{"formula": "hexagonal SmRh₅", "sg": "P6/mmm", "xc": "GGA-PBE", "bulk modulus K [GPa]": 178}